Within the study of doping limits (r²SCAN+rVV10, against HSE06's band edges), Cs6Mg5RuBr18 (P-31m) is found to have an n-type dopability limit below the conduction-band minimum (CBM) of 2.58 eV. CuGa2O2(PO4) (C2) was studied in the study of doping limits (r²SCAN, against HSE06's band edges), where its n-type dopability limit below the conduction-band minimum (CBM) equals 2.11 eV and its p-type pinning energy relative to the VBM equals -0.36 eV.